| crystal | system | theory | remark | mean number of cations bound to N | avg. bond length (N) [Å] | average net Bader charge per N atom [e] | d_min(N–N) [Å] | separation of the closest N–V_O pair [Å] | mean Δ(bond vector) far from dopants [Å] |
|---|---|---|---|---|---|---|---|---|---|
| isolated slab with 6 metal-atom layers built from bulk ferroelectric Pca21 Hf0.5Zr0.5O2 in the (100) orientation | polar axis c, Hf and Zr in alternate planes, 1×2 cell, bare, doped with 2 N for O and 1 O vacancy per 51 Å² cell, dopants in the outermost cation layer at the face with the lower vacuum level before doping | r2SCAN+rVV10 | not checked against measurements; the doped film is only metastable | 4 | 2.145 | -1.67 | 4.85 | 3.95 | 0.16 |